DFT results

- URhIn5 (P4/mmm): r²SCAN Fermi-level DOS including spin-orbit effects 0.37 per eV per atom
- NiPt$_{9}$Zn$_{2}$ (P4/mmm, No. 123): r²SCAN modulus of the zinc nuclear quadrupole coupling e²Qq/h 0.261 MHz, position of the highest-frequency peak in the zinc NQR spectrum 0.078 MHz